DFT (r2SCAN) gives Cu5ZnSe [P4/mmm] a formation energy from the elements of 0.0 eV atom⁻¹. hybrid DFT (HSE06) predicts that rhombohedral strontium carbonate [R3m, rhombohedral] has a formation energy from the elements of -2.3 eV atom⁻¹. When SrCO3 (strontianite, Pnma) is measured, the formation enthalpy is -1218 kJ/mol, or -2.525 eV/atom (298 K). r2SCAN+SOC gives rhombohedral Ca1 P2 Zr1 [R3̄m, rhombohedral] a formation energy from the elements of -1.5 eV atom⁻¹. SCAN+rVV10 predicts that monoclinic Ga4 S2 Se1 Te1 [Cm, monoclinic] has a formation energy from the elements of -0.6 eV atom⁻¹. DFT (r2SCAN) gives BaSrAu2P2 [P-3m1] a formation energy from the elements of -1.0 eV atom⁻¹. r2SCAN+SOC gives monoclinic Al1 As2 Ga2 In1 N2 [Pm, monoclinic] a formation energy from the elements of -0.3 eV atom⁻¹. PET-OMAD-S (machine-learned potential) predicts that tetragonal Ge1 Y1 Zn2 [P4/mmm, tetragonal] has a formation energy from the elements of -0.4 eV atom⁻¹. optB86b-vdW gives tetragonal B3 N4 Sb1 [P4̄m2, tetragonal] a formation energy from the elements of -0.5 eV atom⁻¹. DFT-LDA gives CrB-type YGe (remark: doubtful: it includes the strain energy of another functional's geometry) a formation energy from the elements of -1.0 eV atom⁻¹. OFR2 gives rhombohedral As1 Sc2 Te1 [R3̄m, rhombohedral] a formation energy from the elements of -1.4 eV atom⁻¹. PET-MAD-S 1.6 (machine-learned potential) gives rhombohedral Ge1 Pt2 Sn1 Zr2 [R3m, rhombohedral] a formation energy from the elements of -1.1 eV atom⁻¹. MS2 predicts that Mg3Se2Te [Imm2] (remark: doubtful: it includes the strain energy of another functional's geometry) has a formation energy from the elements of -1.2 eV atom⁻¹.